DFT results

crystal	space group	case	method	result	expt.
WSe2	P-6m2	+3.6% shear strain between [11-20] and [1-100]	HSE06 hybrid DFT	computed electronic band gap 1.6 eV	unstrained WSe2 (layer-type, P63/mmc): band gap = 1.2 eV
BaGeS$_{2}$O$_{8}$	R$\bar{3}$m, no. 166	-	r2SCAN meta-GGA	direction-averaged hole mass m$_{h}$ (harmonic mean) 1.671 m_e	-